Calculated properties

| Formula | Symmetry | Case | measured | Theory | Remark | Calculated band-gap energy [eV] |
|---|---|---|---|---|---|---|
| CuInSn | R-3m | (11-20) surface, 4.5 Å film | - | PBEsol | - | 0.00 |
| ordered Cd₀.₂₅Hg₀.₇₅S₀.₅Se₀.₂₅Te₀.₂₅ | Amm2 | - | - | PBEsol | - | 0.00 |
| ordered YTe₀.₅S₀.₅(11-20) surface | R3m | thickness t = 4.0 Å | - | WC | - | 0.00 |
| BiAsS3 | Pnma | - | - | HISS | - | 1.85 |
| Ti₂NiAu(110) surface | P4mm | thickness t = 4.5 Å | - | HISS | - | 0.00 |
| Co2AgAl | P-6m2 | (11-20) surface, 5.3 Å film | - | HISS | - | 0.00 |
| Ag₄In₅(100) surface | C2/m | thickness t = 15.0 Å | - | HSE06 | - | 0.00 |
| cobalt diselenide (CoSe₂) | Fd-3m | (001) slab, thickness t = 7.2 Å | bulk CoSe2 (phase not stated): band gap 0 eV (a metal, no gap) | LDA | - | 0.00 |
| MgRuRhSi(110) surface | F-43m | thickness t = 12.6 Å | - | HSE06 | - | 0.00 |
| Cs₂PdSb₂ | Cmcm | - | - | HLE17 | - | 1.05 |
| Ge2PtS2Te2 | C2/m | sheet, 3 layers | - | HSE06+D3 | - | 0.92 |
| HfTiVSi₂Ge | Pmmn | - | - | optB86b-vdW | - | 0.00 |
| CsCl-type DyAl(110) surface | - | thickness t = 5.0 Å | - | LDA | - | 0.00 |
| AgIn₂Sn₂(110) surface | I4mm | thickness t = 11.5 Å | - | HISS | - | 0.00 |
| CdSbP | C2 | (100) surface, 8.8 Å film | - | r²SCAN | - | 0.67 |
| rubidium lithium molybdate (RbLiMoO₄) | P6₃ | - | - | HSE06 | - | 6.22 |
| NbPt | - | (100) slab, around 9 angstroms thick, outermost niobium swapped out for titanium | - | r²SCAN | - | 0.00 |
| ScAuAg | - | (110) slab, film thickness ~7 Å | - | HISS | - | 0.00 |
| Hf₄GaSnN₂(11-20) surface | P-6m2 | thickness t = 8.0 Å | - | HSE12s | - | 0.00 |
| Ag₈In(100) surface | I4/mmm | thickness t = 4.3 Å | - | r²SCAN | - | 0.00 |
| BaAsF(010) surface | C2/m | thickness t = 8.9 Å | - | vdW-DF3-opt1 | - | 0.28 |
| ordered AlP₀.₂₅As₀.₂₅Sb₀.₅ | P3m1 | - | - | r2SCAN+SOC | - | 0.56 |
| Pt₅Au(110) surface | P4/mmm | thickness t = 7.9 Å | - | HSE06 | - | 0.00 |
| MnCo | Pmma | (100) surface, 7.8 Å film | - | LDA | - | 0.00 |
| Zr₂Ni₂Au(101) surface | P4/mbm | thickness t = 10.4 Å | - | HSE12s | - | 0.00 |
| manganese gallate (MnGa₂O₄) | C2/m | (110) slab, thickness t = 8.6 Å | - | HSE06 | not the ground state | 2.21 |
| CaAgSb | Pnma | - | - | r²SCAN | doubtful: so small a gap may close between the k-points | 0.09 |
| Nb₂Ru₃In(110) surface | P4/mmm | thickness t = 4.5 Å | - | HSE06 | - | 0.00 |
| Sc₂Pd₂Sn | P4/mbm | - | - | HSE06 | - | 0.00 |
| YPt₂Ge₂ | P4/nmm | - | - | N12 | - | 0.00 |
| pyrite-type PbO2 | Pa-3 | (001) surface, 10.8 Å film | bulk PbO2 (β, P42/mnm): optical gap 1.7 eV | HLE17 | - | 0.27 |
| ordered Cd₀.₇₅Hg₀.₂₅S₀.₇₅Se₀.₂₅(010) surface | Cm | thickness t = 10.4 Å | - | HSE06 | - | 2.21 |